Computed values

1. Ir$_4$La$_2$LiGe$_3$ (space group P$\bar{4}$m2): r2SCAN meta-GGA DOS at E$_F$ 0.47 per eV per atom
2. Ag$_3$ClF$_5$ (space group C2/m): r2SCAN meta-GGA DOS at E$_F$ 0.22 per eV per atom